DFT results

1. Cu at the Ir(111)/TiN(001) coincidence interface, A = 1.02 nm² per solute, coincidence lattice of 16:11 surface meshes, azimuthal rotation 4.3°, TiN strained by 3.6% and 0.3%: RPBE (remark: not checked against measurements; an idealized interface, with no sites tried inside the TiN) lowest segregation energy, referenced to a substitutional site in bulk Ir (negative values favour segregation) -0.39 eV
2. wurtzite zinc(II) oxide, Zn-site Pt (Pt_Zn), charge state -1, 1 unpaired electron, off-centre Pt, no phonon scattering by free carriers, 1×10^20 cm^-3 defects, averaged over crystal directions: r²SCAN + T-matrix and Boltzmann transport (remark: this method missed its lab check on dopants that give free carriers; the defect's scattering is probably a little low; leaves out scattering by the defect's spin or reorientation) lattice thermal conductivity at 300 K with a boundary scattering length of 20 nm 8.16 W/(m K), lattice thermal conductivity at 300 K with a boundary scattering length of 100 nm 12.7 W/(m K), lattice thermal conductivity at 300 K with a boundary scattering length of 1000 nm 16.1 W/(m K)
3. clean Ru(10-10), ordered monolayer of the phosphonic acid C12H27O3P (R-PO(OH)2 → RPO3H* + ½ H2, R = dodecyl), 4.36 molecules/nm², 1 per cell: rev-vdW-DF2 (remark: not checked against measurements) energy of reaction per attached molecule starting from the unfunctionalised substrate and the gas (negative if downhill) -3.33 eV, areal reaction energy ΔE/A (uncoated surface and gas as reference, ΔE < 0 favorable) -14.5 eV/nm², substrate work function before coating 5.11 eV
4. gas-phase fragmentation [InBr3(C2H4)]⁻ (weakly associated fragments) → [InBr3]⁻ + C2H4: ωB97M-V//ωB97X-D3(BJ) (remark: not checked against measurements) E_diss at 0 K 0.13 eV
5. corundum (aluminum oxide), substitutional Bi on the Al site, charge +1, spin 1/2, about C3 symmetry, nucleus: Al with 6 O at 1.84 to 1.98 Å, 3.23 Å from the atom with the most spin, mean of 3 alike: HSE06 (remark: the isotropic part lacks core polarization) isotropic component of the aluminum-27 hyperfine interaction -4.92 MHz, axial part b of the aluminum-27 hyperfine interaction (A∥ = A_iso + 2b) 0.42 MHz
6. wurtzite-type ZnO with lithium substituted on 25% and aluminum on 25% of the cation sites, no applied stress, one quasirandom Zn24Li12Al12O48 supercell, single-domain homogeneous reversal by way of the h-BN-type structure: HSE06 on r²SCAN+rVV10 geometries (remark: not checked against measurements) ferroelectric switching barrier 72.6 meV per formula unit
7. amorphous mixed oxide of indium, gallium and zinc in the atomic proportions 5:1:3, O atom (bonded to 3 In and 1 Ga; 3.96 Å from the defect) at an O vacancy with one H 2.5 Å away (charge -1; as H on metal; the missing O was bonded to 3 In and 1 Zn; the metals nearest to the vacant site are In at 1.6 Å, In at 1.8 Å, Zn at 2.7 Å, In at 2.7 Å and In at 3.3 Å): LAK on r²SCAN geometries (remark: such values missed their lab check; a learned potential made the glass; metals trap two of the electrons, and in HSE06 such forms are almost never as stable as charge +1) C_Q (e²qQ/h) of ¹⁷O -2.67 MHz
8. Si diffusion along the Σ5 (001) twist grain boundary in bcc Mo: r²SCAN (remark: this method missed its lab check) activation energy for migration of the Si–vacancy pair on Mo sites along [310] 1.38 eV, activation energy for migration of the Si–vacancy pair on Mo sites along [-130] 1.38 eV, diffusion barrier of the Si interstitial or interstitialcy along [310] 1.69 eV, diffusion barrier of the Si interstitial or interstitialcy along [-130] 1.69 eV
9. vitreous GeSe2, one CO molecule: r²SCAN+rVV10 (remark: not checked against measurements; a learned potential made the glass; in some cells a lower path may be missing, or counted from a lower form of the glass, or one of the path's saddles is unconfirmed, so the barrier may be too low, or what the saddle joins is unconfirmed, or the top is approximate, as no saddle converged) median of E_TS − E_min for diffusion over 5 cells (TS: highest point of the easiest path through the glass, min: lowest-energy site) 0.76 eV, migration energy E_m including zero-point energy (highest point of the easiest path across the glass, relative to the most stable site, 5-cell median) 0.76 eV
10. a shorted capacitor of wurtzite Al0.67Sc0.33N (0001) between Ti-ended TiN(111) electrodes, 8 cation planes thick, ordered alloy with zigzag chains of the rarer cation, rock-salt TiN strained to fit the film, single domain, with In in place of all the outermost cations at its top interface, at the bottom electrode: PBEsol with a finer k-mesh on r²SCAN+rVV10 geometries (remark: the same calculation in r2SCAN+rVV10 missed its lab check; the electrode is strained by up to 5.6%; an interface reacted; includes any change in the interface's bonding) Δφ_Bn on switching P from pointing toward the electrode to pointing away from it -1.04 eV
11. addition channel of the gas-phase WOF4 + BCl3 reaction leading to W(BCl2O)ClF4: r²SCAN-D4//ωB97X-D3(BJ) (remark: not checked against measurements) enthalpy change of the reaction at 298 K -67.4 kJ/mol
12. α-cristobalite SiO2(101) with 4.9 single silanols per nm², band of the bend of OH bonded to Si (mixed with the motion of the slab's own bonds; the lower in wavenumber of 2 such; one mode per cell) at the reacting site after the step Ru(chd)(CO)3 → Ru(chd)(CO)2* + CO (chd = 1,3-cyclohexadiene), 1.6 nm² cell: rev-vdW-DF2 (remark: such values missed their lab check in r2SCAN+rVV10; the product may have lower forms) harmonic vibrational frequency 839 cm⁻¹
13. amorphous ternary oxide containing gallium and zinc in a mole ratio of 5 to 1, O atom (bonded to 2 Ga and 1 Zn; 3.29 Å from the defect) at interstitial H (charge -1; as a hydroxyl; nearest metals Ga at 2.5 Å, Ga at 2.8 Å, Ga at 2.8 Å, Ga at 2.8 Å and Zn at 3.2 Å): LAK on r²SCAN geometries (remark: such values missed their lab check; a learned potential made the glass; metals trap two of the electrons) C_Q (e²qQ/h) of ¹⁷O 5.35 MHz
14. clean β-Ga2O3(010) surface, surface Ga atom (bonded to 3 O, and to O of the adsorbate; 0.2 Å below the adsorbate-free surface's top heavy atom; one of 2 alike) beside intact adsorbed Mo(CO)6, surface concentration Γ = 0.73 nm⁻²: r²SCAN ΔSCF on r²SCAN+rVV10 geometries (remark: its lab check passed, but had no case like this; the surface is metastable, as it has a lower form; its calibration, in a metal, may not carry over) Ga 2p3/2 core-level binding energy (CLBE, from the surface's pre-adsorption vacuum level, aligned to one measured peak) 1123.08 eV
15. Ge(111), with one Cl on each top Ge atom, after adsorbing 21.7 O per nm², reaction O(g) → O(surface), 1.25 nm² cell: RPBE//r²SCAN+rVV10 (remark: r2SCAN+rVV10 missed its lab check on metals; a rebuilt layer, which a real surface needn't reach) average ΔE of reaction over the coverage range from zero to the present coverage -4.94 eV
16. IGZO [P2/m, No. 10], Al–vacancy complex (Al_Zn–Va_In), ordered cation arrangement, at the In site with 6 O nearest neighbours, mean distance 2.19 Å, net magnetization 1 μB in charge state +1 and 2 μB in charge state 0, metastable structure in charge state +1: HISS (remark: the same atoms are lower as another defect; may be a broken-symmetry spin state; one charge is never the lowest (negative U); the spin is unsure) generalised configuration coordinate offset ΔQ between the +1 and 0 charge states 3.59 amu^½ Å, maximum atomic displacement between charge states +1 and 0 0.24 Å